{"compound": "VCoGe", "space_group": "I4mm", "method": "DFT-PBEsol", "density ρ [g/cm³]": 8.373, "mean distance to the closest neighbouring atom [angstrom]": 2.453, "unit-cell edge length a [angstrom]": 2.731, "c-axis length [angstrom]": 9.708, "mean distance d_avg of the 14 nearest atoms from the V site [angstrom]": 2.703}
{"compound": "Cu2GeSb2", "space_group": "I-42d, no. 122", "method": "DFT-r2SCAN", "density ρ [g/cm³]": 6.351, "mean distance to the closest neighbouring atom [angstrom]": 2.581, "unit-cell edge length a [angstrom]": 7.190, "c-axis length [angstrom]": 8.968, "mean distance d_avg of the 5 nearest atoms from the Sb site [angstrom]": 2.600}